BaPtO3 [C2/m] by r2SCAN meta-GGA => mean distance from Pt to its 6 nearest neighbours 2.042 Å